Calculated properties

formula; symmetry; case; method; result
Cu6Zn3As4S12; R3, #146; zinc-site lithium; r2SCAN with HSE06 band edges; "transition level above valence band (0/-1) 0.07 eV; transition level below conduction band (0/-1) 1.57 eV"
Ba3As14; P21/c; Se on As's site, site 4e at 0.39 0.56 0.82; r2SCAN+rVV10 with HSE06 band edges; "unpaired electrons (charge +1) 0.00; unpaired electrons (charge 0) 1; unpaired electrons (charge -1) 0.00"